Calculated properties

Pd5AgP in P4/mmm by r²SCAN -> average volume per atom 15.3 Å3/atom
ZrCu2Al5 in I4/mmm by r²SCAN -> electron–phonon coupling constant times mean square phonon energy (r2SCAN, including any spin–orbit correction) 197 meV², r2SCAN logarithmically averaged phonon energy ħω_log, with the spin-orbit coupling correction if any 21.8 meV